Simulation summary

An isolated S impurity in YTaN2 (space group Pnma) was studied in r2SCAN, where its ΔH_sol(S on N site) equals -0.74 eV, its N-site substitutional solution enthalpy of S at solute saturation equals 2.31 eV and its S_N defect relaxation volume ΔV_rel equals 10.6 Å³. An isolated S impurity in HfTi4N6 (space group Cmcm) was studied in r2SCAN, where its ΔH_sol(S on N site) equals 1.42 eV, its N-site substitutional solution enthalpy of S at solute saturation equals 2.66 eV and its S_N defect relaxation volume ΔV_rel equals 10.0 Å³. A dilute S solute in Ti2PtN (space group Cmcm) was studied in r2SCAN, where its ΔH_sol(S on N site) equals -0.50 eV, its N-site substitutional solution enthalpy of S at solute saturation equals 1.86 eV and its S_N defect relaxation volume ΔV_rel equals 10.8 Å³. Within PBEsol, an isolated S impurity in ZnTi3N2 (space group P63/mmc) is found to have a ΔH_sol(S on N site) of -0.45 eV, a N-site substitutional solution enthalpy of S at solute saturation of 2.14 eV and a S_N defect relaxation volume ΔV_rel of 9.0 Å³.